Computed values

Crystal & Space group & System & Theory & Volume per atom [Å³/atom] \\
\hline
PbB2HfO6 & R-3 & - & r2SCAN+rVV10 & 12.0 \\
TiTaCu & P4/nmm & at 9 GPa & r2SCAN & 14.7 \\